Computed values

Formula & Space group & System & Functional & Result \\
\hline
ordered Ta$_{0.5}$Nb$_{0.5}$As$_{0.5}$P$_{0.5}$(010) surface & Pc, No. 7 & 4.8 Å film & DFT-PBEsol & electron work function 4.67 eV \\
CHf$_3$N$_2$(110) surface & I4/mmm, No. 139 & 6.9 Å film & DFT-PBE & average nearest-neighbor distance 2.225 Å; film thickness (nucleus to nucleus) 4.770 Å; shortest interatomic distance 2.154 Å \\